Q: What does transition-state theory on ωB97M-V//PBE0-D3(BJ) give for the gas-phase reaction SnH3Ph → SnH2 + C6H6 (remark: not checked against measurements)?
A: The log10 k_uni (s⁻¹) in the high-pressure limit at 200 °C is -11.5, the log10 k_uni (s⁻¹) in the high-pressure limit at 300 °C is -7.1 and the log10 k_uni (s⁻¹) in the high-pressure limit at 400 °C is -4.0.